DFT results

HISS predicts that the N-decorated V_O near the interface between the (001) face of monoclinic HfO2 and amorphous SiO2 (1.5 Å from interface 1 in m-HfO2) (remark: one site in one model; a metastable level in HSE06; includes a wider rearrangement of the stack; the same calculation in HSE06 missed its lab check) has an E(+5/+4) − E_v, m-HfO2 of 1.06 eV, an E(+2/+1) − E_v, m-HfO2 of 2.97 eV and an E(+1/0) − E_v, m-HfO2 of 2.06 eV.